Calculated properties

r2SCAN predicts that tetragonal Bi2O2Te (space group No. 139) has a mass density of 9.43 g/cc, an energy relative to competing phases of -7 meV/atom and a cohesion energy of 3.46 eV atom⁻¹.
r2SCAN gives tetragonal Mn4Rh3Au (space group No. 139) a bulk modulus B of 164 GPa.
r²SCAN+rVV10 predicts that tetragonal PaSbTe (space group No. 139) has an enthalpy of formation of -0.83 eV atom⁻¹.
PET-OMat, harmonic (on a structure that the potential relaxed and DFT didn't) predicts that hexagonal Ni2O(CN2) (space group No. 187) has a wavenumber of the lowest-lying q = 0 optical phonon computed with an ML potential (negative for an unstable mode) of 73 1/cm, a maximum phonon frequency at Γ from a machine-learned interatomic potential (no NAC) of 2171 1/cm, a MLIP-predicted frequency of the softest cell-doubling mode (negative for an unstable mode) of 34 1/cm, a largest imaginary phonon frequency from a machine-learning potential (given as negative, 0 if none) of 0 1/cm, a highest phonon wavenumber calculated with a machine-learning force field of 2252 1/cm and an average vibrational frequency calculated with a machine-learned force field of 471 1/cm.